## Si(100)-(2×1) with one Si–NH2 and one Si–H per dimer and all Si–NH2 sites along the same edge of the row, reaction [C4H9S]* + HfCl4 → Cl* + [C4H9S]HfCl3 at a full inhibitor layer of butanethiol (bound by BuSH + NH2* → C4H9S* + NH3; 3.4 per nm²), cell footprint 1.18 nm²
ωB97M-V//r2SCAN+rVV10 results
remark: not checked against measurements
ΔEr for forming the adsorbed products from the non-interacting reactants: -0.19 eV

## wurtzite CoO(0001) with 5.7 bridging OH per nm² (a model of cobalt's native oxide), carrying the product of Ru(tmm)(CO)3 → C7H5O3Ru* + H* (by C-H scission, and then H2O leaves to the gas, taking the surface's OH with it), reaction Ru(CO)3(C4H5)* + H2 → Ru(CO)2(C4H5)(H2)* + CO, 1.40 nm² cell
rev-vdW-DF2//r2SCAN+rVV10 results
remark: not checked against measurements; the precursor's own reaction is doubtful; this method nearly closes the oxide's gap
ΔEr for forming the adsorbed products from the non-interacting reactants: 0.72 eV
reaction energy from the separated reactants to the separated products: 1.35 eV
by-product desorption energy: 0.62 eV

## amorphous MoO3 with 4.1 OH/nm² (model of the native oxide on Mo), reaction O-H* + Hf(MeCp)2Me2 → O-Hf(MeCp)Me2* + MeCpH (Hf(MeCp)2Me2 = dimethylbis(methylcyclopentadienyl)hafnium), cell footprint 1.46 nm²
rev-vdW-DF2//r2SCAN+rVV10 results
remark: not checked against measurements; one patch of a glass that a learned potential made
reaction energy from the separated reactants to the separated products: -0.75 eV

## bare Ru(0001) slab, reaction Ru(tmm)(CO)3 → Ru(tmm)(CO)2* + CO* (Ru(tmm)(CO)3 = tricarbonyl(trimethylenemethane)ruthenium) at a full inhibitor layer of FC6H4NH2 (bound by FC6H4NH2 → C6H5NF* + ½ H2; 2.5 per nm²), less one molecule per cell,, cell footprint 1.57 nm²
r2SCAN+rVV10 results
remark: not checked against measurements
ΔEr for forming the adsorbed products from the non-interacting reactants: -3.50 eV

## bare Co(0001) slab, reaction Mo(PhEt)2 → C16H19Mo* + H* (by C-H scission; Mo(PhEt)2 = bis(ethylbenzene)molybdenum), cell footprint 1.47 nm²
RPBE//r2SCAN+rVV10 results
remark: not checked against measurements; a structure isn't fully relaxed
ΔE, separated reactants → adsorbed products, annealed surface: 0.99 eV

## amorphous SiO2 with 4.1 OH/nm², reaction Ir(MeCp)(chd) → Ir(MeCp)* + chd (Ir(MeCp)(chd) = (1,3-cyclohexadiene)(methylcyclopentadienyl)iridium), cell footprint 1.45 nm²
rev-vdW-DF2//r2SCAN+rVV10 results
remark: not checked against measurements; one patch of a glass that a learned potential made; the slab has a lower form
reaction energy from the separated reactants to the separated products: 3.10 eV
energy of the separated products relative to the separated reactants, with surface annealing: 2.60 eV

## amorphous HfO2 with 6.7 OH per nm², reaction [C8H17S]* + Hf(NMe2)4 → NMe2* + [C8H17S]Hf(NMe2)3 (Hf(NMe2)4 = tetrakis(dimethylamido)hafnium) at a full inhibitor layer of 1-octanethiol (bound by OctSH + OH* → C8H17S* + H2O; 4.2 per nm²), 1.19 nm² cell
optB88-vdW//r2SCAN+rVV10 results
remark: not checked against measurements; one patch of a glass that a learned potential made
ΔEr for forming the adsorbed products from the non-interacting reactants: 2.03 eV

## Mo(110) + (2×1)-O(3-fold hollow) at θ = 1/2, reaction RuCp2 → Ru(C5H5)* + C5H5* (RuCp2 = bis(cyclopentadienyl)ruthenium), cell footprint 1.12 nm²
r2SCAN+rVV10 results
remark: not checked against measurements
ΔEr for forming the adsorbed products from the non-interacting reactants: -1.20 eV